formula, case, theory, remark, result
atomic oxygen adsorbed on rhodium (111) with fluorine preadsorbed at 9.9 atoms/nm², 1.01 nm² cell, r2SCAN+rVV10//rev-vdW-DF2, the same calculation in rev-vdW-DF2 missed its lab check on clean surfaces; the slab's lower magnetic state isn't used, energy of formation from H2O(g) and H2(g) 0.71 eV; change in adsorption energy relative to the clean surface (positive = weaker binding) 0.54 eV
CH2OH adsorbed on Ir(211) already carrying 1.8 CH2CHCH2 adsorbates per square nanometre, 1.09 nm² cell, RPBE//rev-vdW-DF2, the same calculation in rev-vdW-DF2 missed its lab check on clean surfaces, "E_form (ref. CH4(g), H2O(g), H2(g)) 1.31 eV"